Computed values

Within DFT (r2SCAN), Cu2CdGeTe4 [I-42m] is found to have a B0 of 51 GPa.